## Sc2Ga2AlN5 (R3m)
DFT (PBEsol) results
hole mass (harmonic mean over directions): 0.748 m_e

## Rb3TlSi2Se6 (P1)
SG4 results
remark: doubtful
hole mass (harmonic mean over directions): 1.592 m_e

## Hf₂SnS₆ (C2/m, no. 12)
rVV10 results
hole mass (harmonic mean over directions): 0.641 m_e
shear modulus (Hill average): 21.57 GPa
Young's modulus (Hill average): 54.17 GPa
highest zone-centre vibration of the computed cell: 319.5 cm⁻¹
Poisson's ratio (Hill average): 0.256

## SnSi₅C₆ (C222, no. 21)
GFN1-xTB (tight binding) results
hole mass (harmonic mean over directions): 0.799 m_e
shear modulus (Hill average): 122.7 GPa
Young's modulus (Hill average): 304.4 GPa
Poisson's ratio (Hill average): 0.240
Vickers hardness (empirical estimate): 18.53 GPa

## Cu₂CdTiS₂Se₂ (Fmm2, no. 42)
DFT (PBEsol) results
remark: doubtful
hole mass (harmonic mean over directions): 0.819 m_e

## RaS₂ (C2/c, no. 15)
hybrid DFT (HSE06) results
remark: doubtful
hole mass (harmonic mean over directions): 1.616 m_e

## HgI₂Cl (P1, no. 1)
rVV10 results
remark: doubtful
hole mass (harmonic mean over directions): 1.750 m_e

## ZrGeO4 (C2221)
MGGAC results
remark: doubtful
hole mass (harmonic mean over directions): 2.993 m_e

## Zr₃TiSe₈ (Cm, no. 8)
DFT (PBEsol) results
remark: doubtful: the gap is so narrow that the bands may be inverted
hole mass (harmonic mean over directions): 0.242 m_e

## MgScIrGe (F-43m)
DFT (r2SCAN) results
hole mass (harmonic mean over directions): 0.373 m_e

## Rb₃NaCuI₅ (Imm2, no. 44)
DFT (PBEsol) results
hole mass (harmonic mean over directions): 1.009 m_e
highest zone-centre vibration of the computed cell: 206.1 cm⁻¹

## half-Heusler TiIrSb (F-43m)
DFT-LDA results
hole mass (harmonic mean over directions): 0.580 m_e

## SrMgTi₂O₆ (Fm-3m, no. 225)
WC results
remark: doubtful
hole mass (harmonic mean over directions): 1.267 m_e

## KAg2PTe4 (I-42m)
DFT (r2SCAN) results
remark: doubtful: the gap is so narrow that the bands may be inverted
hole mass (harmonic mean over directions): 0.474 m_e

## CsKAg₂ZrS₄ (P2, no. 3)
DFT-LDA results
remark: doubtful
hole mass (harmonic mean over directions): 0.777 m_e

## Al₆P₅As (C222, no. 21)
DFT (r2SCAN) results
hole mass (harmonic mean over directions): 0.347 m_e

## Sc₃BiSeTe₅ (Cm, no. 8)
r2SCAN+SOC results
hole mass (harmonic mean over directions): 0.506 m_e

## MgZn₅Se₆ (Cm, no. 8)
hybrid DFT (HSE06) results
hole mass (harmonic mean over directions): 0.342 m_e
energy of mixing from MgSe and ZnSe in the R3m structure: 6.598 meV/atom

## In₂Al₄P₃As₃ (P3m1, no. 156)
DFT-LDA results
hole mass (harmonic mean over directions): 0.279 m_e

## CaH₂CdO₂Cl₂ (P3m1, no. 156)
DFT-LDA results
remark: doubtful
hole mass (harmonic mean over directions): 1.644 m_e

## Zn₂SeTe (I-42d, no. 122)
r2SCAN+D3(BJ)+SOC results
hole mass (harmonic mean over directions): 0.260 m_e

## SnGe₄O₉ (C2, no. 5)
DFT (PBEsol) results
remark: doubtful
hole mass (harmonic mean over directions): 2.718 m_e

## Na₂LiMoF₆ (Fm-3m, no. 225)
LDA (VWN) results
remark: doubtful
hole mass (harmonic mean over directions): 5.680 m_e

## Cu₂GaScS₄ (I-42m, no. 121)
DFT (PBEsol) results
hole mass (harmonic mean over directions): 1.120 m_e
shear modulus (Hill average): 16.20 GPa
Young's modulus (Hill average): 45.68 GPa
elastic constant C11: 101.7 GPa
elastic constant C12: 90.06 GPa

## H₂InBr₅ (P1, no. 1)
rVV10 results
hole mass (harmonic mean over directions): 1.012 m_e
shear modulus (Hill average): 5.15 GPa
Young's modulus (Hill average): 13.20 GPa
Poisson's ratio (Hill average): 0.282

## Rb₂YSbTe₄ (P2/m, no. 10)
HLE17 results
remark: doubtful
hole mass (harmonic mean over directions): 0.533 m_e

## Be₂Zn₃CdTe₆ (P1, no. 1)
HISS results
hole mass (harmonic mean over directions): 0.271 m_e
shear modulus (Hill average): 28.83 GPa
Young's modulus (Hill average): 73.27 GPa
highest zone-centre vibration of the computed cell: 455.7 cm⁻¹
energy of mixing from BeCd2Te3 and BeZn2Te3 in the Cc structure: 5.483 meV/atom
Poisson's ratio (Hill average): 0.271

## RbCdP (P4/nmm)
mBJ results
hole mass (harmonic mean over directions): 0.665 m_e

## Nb₄N₄SO₃ (P1, no. 1)
DFT-LDA results
hole mass (harmonic mean over directions): 0.967 m_e
energy of mixing from NbNO and NbNS in the P21/c structure: 112.7 meV/atom

## MgLi₂SnTe₄ (I-4, no. 82)
DFT (PBEsol) results
hole mass (harmonic mean over directions): 0.392 m_e
shear modulus (Hill average): 8.83 GPa
Young's modulus (Hill average): 23.69 GPa
elastic constant C11: 31.27 GPa
elastic constant C12: 19.89 GPa

## Hf₂N₂Se (Immm, no. 71)
DFT-LDA results
hole mass (harmonic mean over directions): 0.271 m_e
shear modulus (Hill average): 65.34 GPa
Young's modulus (Hill average): 169.9 GPa
energy relative to the P63/mmc structure: 83.48 meV/atom
Poisson's ratio (Hill average): 0.300

## GeSeSO₈ (Cm, no. 8)
r2SCAN+rVV10 results
remark: doubtful
hole mass (harmonic mean over directions): 3.754 m_e